First-principles data

amorphous SiO2 with 4.1 F per nm², reaction F* + SiMe3(NMe2) → NMe2* + SiMe3F (SiMe3(NMe2) = (dimethylamino)trimethylsilane), 1.45 nm² cell, gas at 10 Pa
functional: transition-state theory on optB88-vdW//r²SCAN+rVV10
remark: r2SCAN+rVV10 missed its lab check on sticking probabilities; one patch of a glass that a learned potential made; the slab has a lower form; with estimated vibrations
log10 of the first-order rate constant for reaction of the adsorbed species, in s⁻¹, at 250 °C: -1.3

gas-phase ion-pair formation e⁻ + AsH2(OiPr) → AsH2⁻ + OiPr⁺ (rearranged) + e⁻
functional: r²SCAN-D4//ωB97X-D3(BJ)
remark: not checked against measurements
0 K thermochemical limit for the reaction: 7.16 eV

Al3Sc (Pm-3m), free-standing 1.89 nm thick (111) film, 8 atomic layers, with 3.5 H atoms/nm² adsorbed in an ordered layer on the top face, 300 K, current along [1-21]
functional: r2SCAN
remark: not checked against measurements
ballistic conductance per unit width G/W: 7.87 G₀/nm
specific ballistic conductance G_b/A: 0.323 ×10¹⁵ S/m²
specific ballistic conductance (G/A) divided by its bulk value: 0.575
conductivity relative to bulk at the same constant relaxation time: 0.340
ballistic conductance ratio G/G_clean (same crystallographic direction): 0.854

TiOsGe (Ima2, No. 46), geometry optimized at the r²SCAN level, axis convention c < a < b
functional: r²SCAN + spin-orbit coupling + Boltzmann transport with a constant mean free path
remark: the same calculation in r2SCAN missed its lab check; the mean Hall coefficient's sign depends on the scattering that is assumed; so anisotropic that a polycrystal's value can lie far from the mean
n_H(295 K) from the magnitude of the mean Hall coefficient: 3.83 ×10²² cm⁻³
Hall mobility μ_H at 295 K per nanometer of mean free path: 0.330 cm²/(V s)

Si–O bond scission in aqueous SiF3-OSi(OH)2F, a molecular model of SiO2, by H2O with the aid of H3PO4, plus 3 explicit H2O, etchant conc. 1 M, proceeding associatively
functional: LC-ωPBE-D3(BJ)/SMD//B3LYP-D4
remark: this method missed its lab check; no saddle was found, so a constrained structure stands in for it
Gibbs free energy of the first transition state (Si-O bond formation) relative to the separated reactants at 25 °C: 35.2 kJ/mol

interstitial H in amorphous InGaZnO4 of low density (5.53 g/cm³), 168-atom sample no. 7, Fermi level at the conduction band minimum, against ½H2
functional: HSE06
remark: a learned potential made the glass; the activation energy is too high, to judge by measurements
formation energy of the most stable site plus percolation barrier for migration, charge +1: 0.29 eV

gas-phase dissociative ionization e⁻ + α-terpinene → C9H13 (SMILES C[CH]C1=CC=C(C)CC1) + CH3⁺ + 2 e⁻, parent molecule: 1-isopropyl-4-methyl-1,3-cyclohexadiene
functional: PBE0-D3(BJ)//ωB97X-D3(BJ)
0 K thermochemical limit for the reaction: 12.64 eV

rock-salt LaSe, r2SCAN lattice parameters and atomic positions
functional: r²SCAN + Boltzmann transport with a constant mean free path
remark: this method missed its lab check; without dispersion, so weakly bound layers or chains may lie too far apart
n_H(295 K) from the magnitude of the mean Hall coefficient: 2.18 ×10²² cm⁻³
Hall mobility μ_H at 295 K per nanometer of mean free path: 2.33 cm²/(V s)

Si vacancy with added 2 H near the interface of Si3N4 on Si(001), 3.8 angstroms inside the silicon from interface 1
functional: r2SCAN
remark: one site in one model; shallow levels aren't counted
stable charge state at the Si VBM: 1 e
equilibrium defect charge for the Fermi level at E_C of Si: -1 e

gas-phase ion-pair formation e⁻ + RhCp(CO)(PMe3) → RhCp(CO)⁻ + PMe3⁺ + e⁻
functional: r²SCAN-D4//ωB97X-D3(BJ)
remark: not checked against measurements
0 K thermochemical limit for the reaction: 8.59 eV

gaseous BCl(NMe3), name: chloro(trimethylamine)boron
functional: binary-encounter-Bethe (BEB) theory on Hartree-Fock orbitals with an ωB97M-V threshold
remark: not checked against measurements
total ionisation cross section σ_ion for 8 eV electrons: 0.467 Å²
total ionisation cross section σ_ion for 10 eV electrons: 1.21 Å²
total ionisation cross section σ_ion for 12 eV electrons: 1.82 Å²
total ionisation cross section σ_ion for 15 eV electrons: 3.17 Å²
total ionisation cross section σ_ion for 20 eV electrons: 6.30 Å²
total ionisation cross section σ_ion for 30 eV electrons: 11.1 Å²

a regular Hf-O bond near the interface of orthorhombic Hf0.5Zr0.5O2(100) on amorphous SiO2, 0.2 Å into the orthorhombic Hf0.5Zr0.5O2 from interface 1, total charge 0, reaction: among the atoms of Hf-O + H2O, a step that breaks Hf-O, O-Si and O-H and forms O-H
functional: RPBE
remark: one path at one site in one model; a more direct path may be much lower; not checked against measurements
E_TS − E(site⁰) − E(H2O, gas): 0.49 eV